Computed values

* amorphous indium gallium zinc oxide with an atomic ratio of In:Ga:Zn = 1:4:1, In atom (bonded to 6 O; 3.58 Å from the defect) at interstitial H (charge -1; as H on metal; nearest metals Ga at 1.8 Å, In at 1.9 Å, Ga at 2.8 Å, Ga at 3.0 Å and Zn at 3.2 Å): LAK on r²SCAN geometries (remark: such values missed their lab check, which had only other elements; a learned potential made the glass; usually not the lowest form at this charge) nuclear quadrupole interaction constant C_Q(¹¹⁵In) 177 MHz
* α-aluminum oxide, Mg–Zn complex (Mg_Al–Zn_Al), charge -1, spin 1/2, about C1 symmetry, nucleus: O with 3 Al at 1.82 to 1.92 Å and 1 Zn at 1.95 Å, 2.66 Å from the atom with the most spin: HSE06 hybrid DFT (remark: HSE06, which gave the structure, may spread the hole too far) principal component of A(¹⁷O) with the smallest absolute value 0.70 MHz, ¹⁷O principal hyperfine coupling constant (middle by magnitude) 0.82 MHz, ¹⁷O HFC principal value Aii (greatest in magnitude) -21.1 MHz, core-polarisation term of the isotropic ¹⁷O HFCC 5.75 MHz
* indium zinc oxide (amorphous, 1 In per 3 Zn), In atom (with a share of the trapped electrons; neighbours O at 2.09, 2.13, 2.16 and 2.63 Å; nearest metal Zn at 2.65 Å; 3.57 Å from the defect) at interstitial H (charge -1; as a hydroxyl; nearest metals Zn at 2.3 Å, Zn at 2.4 Å, Zn at 2.5 Å, Zn at 2.5 Å and Zn at 2.5 Å): LAK ΔSCF on r²SCAN geometries (remark: not checked against measurements; a learned potential made the glass; it may ionize in a larger cell; metals trap two of the electrons, and in HSE06 such forms are almost never as stable as charge +1; without the cell's charged background, about 0.2 eV higher per unit of positive charge) In 3d core-level shift (CLS) from the mean In binding energy in the pristine film -0.96 eV
* Ge atom at the [1-210]-axis symmetric tilt grain boundary on the (10-13) plane of hcp Ru, area per solute atom of 0.67 nm²: r2SCAN meta-GGA (remark: only its sign was checked against measurements; the host has moments that may be an artifact) ΔW_sep per solute atom (Rice-Wang), solute at the most stable site of either fracture surface, negative for embrittlement -1.49 eV, Δ(2γ_int), solute at its most stable site on either fracture surface -0.36 J m⁻²
* amorphous Ta2O5 with 4.7 OH groups/nm², C atom (in C6H16HfN2; bonded to 3 H and C; one of 2 alike) of the adsorbed product of the step O-H* + O-Hf(NEtMe)3* → (O)2Hf(NEtMe)2* + HNEtMe (earlier: Hf(NEtMe)4 binds at O-H and loses NEtMe as HNEtMe), coverage 0.79 × 10¹⁴ cm⁻²: PBEsol ΔSCF on r²SCAN+rVV10 geometries (remark: not checked against measurements; one small patch, and a learned potential made the glass; the surface is metastable, as it has a lower form; the product may have lower forms) carbon 1s core-electron binding energy shift (ΔCEBE) from the C site with 3 H and one C as bonded neighbours in an isolated TEMAH molecule -0.71 eV
* decomposition of surface-bound CH2CHCHC to surface-bound CHCHCHC and hydrogen adatom on Co(0001): optB88-vdW//rev-vdW-DF2 (remark: not checked against measurements) surface reaction energy ΔE, each adsorbate in its own cell -0.09 eV
* MgO (space group Fm-3m), Ga on Mg's site next to Ti on Mg's site, charge -1, spin 1, about C2v symmetry, nucleus: Mg with 6 O at 2.10 to 2.15 Å, 2.87 Å from the atom with the most spin, mean of 4 alike: PBEsol on HSE06 geometries (remark: the isotropic part lacks core polarization) A_iso(²⁵Mg) -0.04 MHz, ²⁵Mg axial hyperfine parameter b (A∥ = a + 2b) -0.26 MHz
* wurtzite GaN (space group P63mc), W on Ga's site, charge +1, 2 unpaired electrons: HSE06 (partly with r²SCAN force constants) + T-matrix (remark: not checked against measurements; the defect's scattering is probably a little low; a charged defect's resonance can depend on the cell's size; leaves out scattering by the defect's spin or reorientation; from a small supercell, whose images affect the defect strongly) f_res,min from the phonon scattering phase shifts, sharp or broad resonance 2.4 THz
* H/Rh(100) with 7.0 H atoms nm⁻² adsorbed on the originally clean surface, periodic surface cell, 1.15 nm² in area: r²SCAN+rVV10 (remark: its electronic state is in doubt) mean Bader charge per added hydrogen atom bonded to 2 Rh -0.16 e, average H-Rh distance for added H with 2 bonded Rh neighbors 1.752 Å
* C (space group Fd-3m), W on C's site, charge +1, spin 1/2, about D2d symmetry, nucleus: C with 4 C at 1.53 to 1.56 Å, 2.97 Å from the atom with the most spin, mean of 4 alike: r²SCAN on HSE06 geometries N↑ − N↓ in the atom's Voronoi cell -0.001 electrons
* amorphous InGaZnO4 with a surface OH density of 6.9 nm⁻², reaction O-InEt2* + H2O → O-InEt(OH)* + C2H6 (co-reactant's ligand exchange; following O-H* + InEt3 → O-InEt2* + C2H6; the grafted In is bonded to two O of the surface), simulation box cross-sectional area: 1.16 nm2: RPBE//r²SCAN+rVV10 (remark: not checked against measurements; one patch of a glass that a learned potential made) E(pre-reaction complex) − E(surface) − E(gas-phase reactant) -0.28 eV, energy of the separated products relative to the separated reactants for the best site identified -1.29 eV
* indium gallium oxide (amorphous, 3 In per 1 Ga), O atom (bonded to 3 In and 1 Ga at 1.87 to 2.36 Å), undefected host, quenched structure no. 8: LAK on r²SCAN geometries (remark: such values missed their lab check; a learned potential made the glass; the sign means little, as η is near 1) NQCC C_Q for ¹⁷O -1.75 MHz
* p(2×1)-O/Mo(110) with O at 0.5 ML in 3-fold hollow sites, one impact of a neutral 50 eV Ar atom, incident at 30° from the normal, on a line that passes 0.18 Å from Mo at the top and 1.82 Å from O 1.1 Å above the top, slab at 0 K, depths below the host's highest atom, negative above it: r²SCAN molecular dynamics (remark: one trajectory, not a mean) rise in potential energy 24.7 fs into the simulation 36.22 eV, rise in potential energy 35.4 fs into the simulation 7.60 eV, rise in potential energy 45.3 fs into the simulation 16.68 eV, rise in potential energy 54 fs into the simulation 16.44 eV, rise in potential energy 62.6 fs into the simulation 15.26 eV, rise in potential energy 71.2 fs into the simulation 18.45 eV
* the gas-phase ion-pair formation e⁻ + AlMe3(py) → AlMe3⁻ + pyridine⁺ + e⁻, py: pyridine: CCSD(T)//ωB97X-D3(BJ) (remark: not checked against measurements) thermodynamic energy threshold E_thr at 0 K 10.36 eV
* O vacancy with added 2 H near the interface of HfO2/SiO2 on Si(001) (model 2), 0.0 Å deep in Si, interface 1, top SiO2/Si(001) interface: HSE06 hybrid DFT (remark: one site in one model; this method missed its lab check) isotropic Si-29 hyperfine coupling constant of the atom with the largest spin density, charge state +1 -196.9 MHz
* the reaction 5 Sc(N(CH3)2)3(g) + 9/2 SiCl4(g) → Sc5Si3(s) + 11 CH3NCH2(g) + 3/2 SiCl2(g) + 4 HCN(g) + 4 CH4(g) + 15 HCl(g): optB88-vdW//rev-vdW-DF2 (remark: this method missed its lab check, putting depositions too far uphill) reaction energy from total electronic energies 30.77 eV, Gibbs free energy of reaction at 200 °C and 1 bar partial pressure of each gas 9.96 eV, Gibbs free energy of reaction at 300 °C and 1 bar partial pressure of each gas 6.19 eV, Gibbs free energy of reaction at 400 °C and 1 bar partial pressure of each gas 2.43 eV
* solid Fe(C5H4Cl)2 (C5H4Cl has SMILES Clc1cc[cH-]c1), molecular crystal, space group C2/c, Z = 2 in the primitive cell: r²SCAN+rVV10//rev-vdW-DF2 (remark: the same calculation in rev-vdW-DF2 missed its lab check on differences between like compounds; melting and decomposition are ignored) base-10 logarithm of the vapor pressure in Pa at 25 °C -1.6, base-10 logarithm of the vapor pressure in Pa at 50 °C -0.2, base-10 logarithm of the vapor pressure in Pa at 100 °C 1.9, base-10 logarithm of the vapor pressure in Pa at 150 °C 3.5, T_sub(P_vap = 1 Torr) 379 K
* Co(Me-amd)2 adsorbed on Si-terminated CoSi2(111) precovered with 6.1 I per nm², 1.49 nm² cell, Me-amd: N,N'-dimethylacetamidinate: RPBE//rev-vdW-DF2 (remark: the same calculation in rev-vdW-DF2 missed its lab check on clean surfaces; an adsorbed state may be short-lived; the search may have missed a lower arrangement of the layer) adsorption energy, with more negative values meaning stronger binding 0.16 eV
* polar orthorhombic (Pca21) Hf0.5Zr0.5O2 with Se on 3.12% of the anion sites, stress-free boundary conditions, one quasirandom Hf16Zr16O62Se2 simulation cell, whole-cell polarization switching that swaps polar and spacer layers: DFT (PBEsol) (remark: the same calculation in r2SCAN+rVV10 missed its lab check; real films switch at far lower fields) forward-switching intrinsic Ec, from the steepest gradient of the energy–polarization path 16.4 MV/cm, Ec,int from the path's maximum slope, backward direction 8.9 MV/cm
* surface reaction AlH2(CH2CHCH2)_ads → AlH2_ads + CH2CHCH2_ads on Ni2Al3(10-11), Al termination: optB88-vdW//rev-vdW-DF2 (remark: the same calculation in rev-vdW-DF2 missed its lab check; the barrier may be too low, as DFT didn't follow the whole path) Ea from the adsorbed reactant 0.34 eV, transition-state energy relative to the gas-phase reactant -2.31 eV
* a shorted capacitor of polar (Pca21) Hf0.5Zr0.5O2 (001) between Ti-ended TiN(111) electrodes, 8 cation planes thick, ordered alloy, rock-salt TiN strained to fit the film, single domain, polarization counted from cubic fluorite, with Ga in place of all the outermost cations and 1/2 O removed for each outermost cation at its top interface, polarized toward the top interface: RPBE on r²SCAN+rVV10 geometries (remark: not checked against measurements; an interface reacted) out-of-plane electric field in the film (negative when opposite to the polarization) 3.3 MV/cm
* amorphous Si2N2O with 1.7 × 10¹⁴ NH2/cm², 3.4 × 10¹⁴ OH/cm² and 3.4 × 10¹⁴ NH/cm², etch step (*N)(*O)2Si(NH2) + HF(g) + NH3(g) → (*N)(*O)SiF(NH2) + *OH + NH3(g) (HF breaking the Si-O back bond, with NH3 as the proton's relay), reacting Si: initial d(Si-O) = 1.63, 1.64 Å, d(Si-N) = 1.71, 1.72 Å, 1.63 Å bond broken, 1.18 nm² supercell: HSE06-D3(BJ)//r²SCAN+rVV10 (remark: r2SCAN+rVV10 missed its lab check on barriers; a higher saddle may lie on the way; its edge-sharing tetrahedra may be unusually reactive; one patch of a glass that a learned potential made; one site of one small amorphous model; the saddle covers only a later part of the step; the surface is metastable, as it has a lower form) saddle-point energy relative to the separated-reactant asymptote -0.43 eV
* amorphous SiO2 with 4.1 F/nm², ligand transfer F* + CCl4 → Cl* + CFCl3, which hands Cl to a top Si atom (originally bonded to 3 O and 1 F), periodic surface cell, 1.45 nm² in area: r²SCAN+rVV10 (remark: one patch of a glass that a learned potential made; the surface is metastable, as it has a lower form) zero-point correction to the adsorption energy before reaction 0.02 eV, zero-point energy correction to the reaction energy, from separated reactants to separated products 0.01 eV
* fragmentation of surface-bound SiH3CH3 into surface-bound CH3 and SiH3 on NiSi(111) with Ni/Si termination and a pre-existing Si adlayer of 2.6 atoms nm⁻², slab area 1.16 × 10⁻¹⁴ cm² per cell: RPBE//rev-vdW-DF2 (remark: not checked against measurements) surface reaction energy ΔE, each adsorbate in its own cell -0.72 eV
* single Ta-for-Si substitution 2.3 Å deep in the Mo/Si-terminated (110) slab of tetragonal MoSi2: BEEF-vdW on rescaled rev-vdW-DF2 geometries (remark: the same calculation in rev-vdW-DF2 missed its lab check on pure metals) energy to replace one silicon atom with tantalum using the elemental solids as reservoirs 1.75 eV, seg. energy (ref. like site at depth 4.5 Å, negative favors this site) -0.45 eV
* Sb-for-Si substitution in the near-interface region of SiO2 on polar-oriented 4H-SiC, 1.3 Å deep in 4H-SiC from interface 2, SiO2 on the (000-1) C face, 4-fold C-coordinated site: HISS (remark: one site in one model; includes a wider rearrangement of the stack; not converged with the cell's size; the same calculation in HSE06 missed its lab check) U_eff = E(q+1) + E(q−1) − 2E(q) at q = 0 -2.91 eV
* SiHBr* → SiH* + Br* on Si-terminated HfSi(210) (b < c < a): harmonic transition-state theory on optB88-vdW//rev-vdW-DF2 (remark: the same calculation in rev-vdW-DF2 missed its lab check on barriers) log10 kf(200 °C) in s⁻¹ 12.7, log10 kf(300 °C) in s⁻¹ 12.7, log10 kf(400 °C) in s⁻¹ 12.7, log10(k_rev/s⁻¹) at 300 °C, per site at unit coverages 10.8
* diamond cubic silicon (space group Fd-3m, no. 227), Au–Na complex (Au_Si–Na_i), charge -1, spin 1/2, about C1 symmetry, nucleus: Si with 4 Si at 2.35 to 2.36 Å, 3.83 Å from the atom with the most spin: HSE06 hybrid DFT N↑ − N↓ in the atom's Voronoi cell 0.027 electrons, PAW-sphere s spin population of the atom 0.003 electrons, net p-electron spin within the atom's projector augmented-wave sphere 0.010 electrons, atomic d spin population ρd (PAW sphere) 0.001 electrons
* copper dialuminide (space group I4/mcm, no. 140), freestanding (100) thin film (t = 1.1 nm), ordered hydrogen adsorption at 3.5 atoms/nm² on the upper face of a slab of 11 atomic planes, each side ending in Al initially 1.09 Å from the Al plane beneath: r2SCAN meta-GGA (remark: partly reconstructed from the ideal cut) density of states at the Fermi energy per conductor atom 0.343 states/(eV atom)
* wurtzite Al0.67Sc0.33N(0001) capacitor with short-circuited Pt(111) electrodes, 8 cation planes, ordered alloy with zigzag chains of the minority cation, fcc Pt strained to the film, abrupt single-domain model, all outermost cations at the top interface replaced by Sc, polarization pointing away from the top interface: RPBE on r²SCAN+rVV10 geometries (remark: not checked against measurements) out-of-plane electric field in the film (negative when opposite to the polarization) -1.0 MV/cm
* diffusion of the pair of substitutional Mg and a vacancy on Ni sites along the Σ5 (310)[001] symmetric tilt grain boundary in CsCl-type NiAl: DFT (PBEsol) (remark: not checked against measurements; a lower path may exist) migration energy along [001] 2.16 eV
* monoclinic zirconium dioxide, Nb–H complex (Nb_Zr–H_i), charge +1, spin 1/2, about C1 symmetry, nucleus: O with 1 H at 1.93 Å, 1 Nb at 2.05 Å and 2 Zr at 2.10 to 2.16 Å, 2.05 Å from the atom with the most spin: r²SCAN on HSE06 geometries nuclear quadrupole coupling constant of ¹⁷O -1.53 MHz, N↑ − N↓ in the atom's Voronoi cell 0.031 electrons